Computed values

Within r²SCAN, wurtzite LiI is found to have a formation energy per atom of -1.39 eV/atom. In the lab, LiI (NaCl type, Fm-3m) shows a formation enthalpy of -1.405 eV/atom (298 K).

Within r²SCAN+rVV10, ScSnSbS5 in P21/m is found to have a formation energy per atom of -0.91 eV/atom.

Within r²SCAN, YInW2N6 in P21/m is found to have a formation energy per atom of -0.73 eV/atom.

Co5 Fe3 Ge3 Ni1 in P3m1 was studied in r²SCAN, where its formation energy per atom equals -0.17 eV/atom.

Within r²SCAN, Ir1 O4 Si1 in Pmma is found to have a formation energy per atom of -1.68 eV/atom.

Ga2 Ir1 Zn1 in P4_2/mnm was studied in r²SCAN, where its formation energy per atom equals -0.43 eV/atom.

Nb3 P4 in P6_3/mmc was studied in r²SCAN+rVV10, where its formation energy per atom equals -0.89 eV/atom.

Within r²SCAN+rVV10, Ba2Zn4Mn2As2Te5 in I-4m2 is found to have a formation energy per atom of -0.86 eV/atom.

Within r²SCAN+rVV10, NiHf2GeTe5 in R3m is found to have a formation energy per atom of -0.70 eV/atom.

Ba1 Ru2 Sb2 in I4/mmm was studied in r²SCAN, where its formation energy per atom equals -0.53 eV/atom.

K14 O16 P4 Se2 Te1 in P1 was studied in r²SCAN, where its formation energy per atom equals -2.17 eV/atom.

Within r²SCAN+rVV10, Ba5 Pa3 Te12 in P-62m is found to have a formation energy per atom of -1.57 eV/atom.

Al1 Bi1 Ga1 Li1 Mg1 Pb1 in Pm was studied in r²SCAN, where its formation energy per atom equals -0.23 eV/atom.

O6 Ru1 Y2 Zn1 in P2_1/c was studied in r²SCAN, where its formation energy per atom equals -2.59 eV/atom.

Ba2 N1 O3 Re1 in Immm was studied in r²SCAN, where its formation energy per atom equals -2.10 eV/atom.

Cd4 S2 Se1 Te1 in I-42m was studied in r²SCAN+rVV10, where its formation energy per atom equals -0.68 eV/atom.

Cr1 O4 Ru1 in P2_1/c was studied in r²SCAN, where its formation energy per atom equals -1.68 eV/atom.

Co1 Zr3 in Cmcm was studied in r²SCAN, where its formation energy per atom equals -0.14 eV/atom.

C2 La2 Li1 O12 V3 in P-1 was studied in r²SCAN, where its formation energy per atom equals -2.63 eV/atom.

Within r²SCAN, Ti2GeO6 in Ibam is found to have a formation energy per atom of -2.71 eV/atom.

Mn4PbAs2 in P63/mmc was studied in SCAN, where its formation energy per atom equals -0.15 eV/atom.

Within r²SCAN+rVV10, PdAuIn2 in Cmcm is found to have a formation energy per atom of -0.38 eV/atom.

Within r²SCAN, Ag9 Bi20 Cr1 Cs40 Na10 in P-1 is found to have a formation energy per atom of -0.46 eV/atom.

Al3 Ir1 Pa2 in P6_3/mmc was studied in r²SCAN, where its formation energy per atom equals -0.64 eV/atom.

Within r²SCAN, Al1 F1 O2 Sr1 in Cc is found to have a formation energy per atom of -3.47 eV/atom.

AuGaHfO3 in P21/c was studied in r²SCAN+rVV10, where its formation energy per atom equals -2.47 eV/atom.

Within r²SCAN+rVV10, S3 Sn1 in P2_1/m is found to have a formation energy per atom of -0.33 eV/atom.

Ag1 Cr1 Cs1 Fe1 O9 V2 in P2_1/m was studied in r²SCAN+U, where its formation energy per atom equals -2.06 eV/atom.

Cr2 O9 W2 in Pmmn was studied in r²SCAN, where its formation energy per atom equals -2.21 eV/atom.

Ag2 Sb1 Zn1 in P2/m was studied in r²SCAN+rVV10, where its formation energy per atom equals 0.00 eV/atom.

C2 Hf3 Zn1 in P6_3/mmc was studied in r²SCAN, where its formation energy per atom equals -0.80 eV/atom.

Within r²SCAN, Ge1 Sr1 W4 in Pmm2 is found to have a formation energy per atom of -0.17 eV/atom.